Compound	Symmetry	Case	Functional	Remark	Result
AuTe2Cl	Cmcm	p-type transport	HSE06 + SOC	-	thermoelectric power at 900 K and a carrier density of 1e+18 cm⁻³ 2 uV/K
Bi3InSe6	R3m	p-type transport	r2SCAN + SOC	The undoped crystal's own electrons and holes change the coefficient by 10 μV/K or more up to 10¹⁸ per cm³ at 300 K, up to 10¹⁹ at 600 K and up to 10²⁰ at 900 K, and the second set's often at heavier doping and lower temperature too. Those values, of which some even have their sign reversed, hang on the gap, and on giving electrons and holes the same relaxation time. r2SCAN usually makes a gap too narrow. HSE06 gives these bands a gap of 0.29 eV	thermoelectric power at 900 K and a carrier density of 1e+19 cm⁻³ 19 uV/K
sulvanite-type copper vanadium selenide	-	mobile electrons	HSE06 + SOC	-	thermoelectric power at 900 K and a carrier density of 1e+18 cm⁻³ -834 uV/K; thermoelectric power at 900 K and a carrier density of 1e+19 cm⁻³ -638 uV/K; thermoelectric power at 900 K and a carrier density of 1e+20 cm⁻³ -440 uV/K; thermoelectric power at 900 K and a carrier density of 1e+21 cm⁻³ -246 uV/K
Li4Ba3Sb4	Immm	p-type transport	r2SCAN + SOC	The undoped crystal's own electrons and holes change the coefficient by 10 μV/K or more up to 10²⁰ per cm³ at 300 K, up to 10²⁰ at 600 K and up to 10²⁰ at 900 K, and the second set's often at heavier doping and lower temperature too. Those values, of which some even have their sign reversed, hang on the overlap, and on giving electrons and holes the same relaxation time. r2SCAN can close a real gap. HSE06 gives these bands a gap of 0.02 eV	thermoelectric power at 900 K and a carrier density of 1e+19 cm⁻³ 0 uV/K
14H-silicon carbide	P3m1	mobile electrons	HSE06 + SOC	-	thermoelectric power at 900 K and a carrier density of 1e+18 cm⁻³ -624 uV/K; thermoelectric power at 900 K and a carrier density of 1e+19 cm⁻³ -426 uV/K; thermoelectric power at 900 K and a carrier density of 1e+20 cm⁻³ -235 uV/K; thermoelectric power at 900 K and a carrier density of 1e+21 cm⁻³ -87 uV/K
CaAl2Te4	P4/nbm	mobile electrons	r2SCAN + SOC	-	thermoelectric power at 900 K and a carrier density of 1e+21 cm⁻³ -64 uV/K
BaNb2O3(PO4)2	R-3c	p-type transport	r2SCAN + SOC	The holes are so heavy that they may hop rather than move in bands, which the calculation assumes	thermoelectric power at 900 K and a carrier density of 1e+18 cm⁻³ 852 uV/K; thermoelectric power at 900 K and a carrier density of 1e+19 cm⁻³ 653 uV/K; thermoelectric power at 900 K and a carrier density of 1e+20 cm⁻³ 455 uV/K; thermoelectric power at 900 K and a carrier density of 1e+21 cm⁻³ 257 uV/K
YNb3S6	P63/mcm	mobile electrons	HSE06 + SOC	-	thermoelectric power at 900 K and a carrier density of 1e+21 cm⁻³ -90 uV/K
indium monosulfide (InS)	P63/mmc	p-type transport	HSE06 + SOC	-	thermoelectric power at 900 K and a carrier density of 1e+21 cm⁻³ 74 uV/K
ZnBeTe2	I-42d	mobile electrons	HSE06 + SOC	-	thermoelectric power at 900 K and a carrier density of 1e+18 cm⁻³ -667 uV/K; thermoelectric power at 900 K and a carrier density of 1e+19 cm⁻³ -470 uV/K; thermoelectric power at 900 K and a carrier density of 1e+20 cm⁻³ -284 uV/K; thermoelectric power at 900 K and a carrier density of 1e+21 cm⁻³ -142 uV/K
copper gallium telluride (CuGaTe2)	P3m1	p-type transport	HSE06 + SOC	-	thermoelectric power at 900 K and a carrier density of 1e+18 cm⁻³ -54 uV/K; thermoelectric power at 900 K and a carrier density of 1e+19 cm⁻³ -48 uV/K; thermoelectric power at 900 K and a carrier density of 1e+20 cm⁻³ 11 uV/K; thermoelectric power at 900 K and a carrier density of 1e+21 cm⁻³ 67 uV/K
δ-bismuth triborate	-	mobile electrons	r2SCAN + SOC	-	thermoelectric power at 900 K and a carrier density of 1e+18 cm⁻³ -728 uV/K; thermoelectric power at 900 K and a carrier density of 1e+19 cm⁻³ -529 uV/K; thermoelectric power at 900 K and a carrier density of 1e+20 cm⁻³ -332 uV/K; thermoelectric power at 900 K and a carrier density of 1e+21 cm⁻³ -147 uV/K